Simulation summary

Formula & Space group & Functional & Remark & Highest zone-center phonon frequency [cm⁻¹] \\
\hline
C$_2$H$_{10}$N$_2$Nd$_2$O$_{16}$S$_4$ & P-1 & r²SCAN+rVV10 & without LO-TO splitting & 3352 \\
Ag$_2$GeF$_8$ & C2/m & r²SCAN+rVV10 & without LO-TO splitting & 633 \\
SeO2 & P42/mbc & r²SCAN+rVV10 & without LO-TO splitting & 938 \\
Ba$_2$NCl & R-3m & r²SCAN+rVV10 & without LO-TO splitting & 369 \\
CrP$_3$O$_9$ & Cc & r²SCAN+U & has imaginary modes; without LO-TO splitting & 1335 \\
BaGaTeO$_6$ & P-31c & r2SCAN meta-GGA & without LO-TO splitting & 687 \\
Sr2Ta2O7 & Fd-3m & r2SCAN meta-GGA & without LO-TO splitting & 865 \\
AgCuAl2Te4 & I-42m & r²SCAN+rVV10 & without LO-TO splitting & 343 \\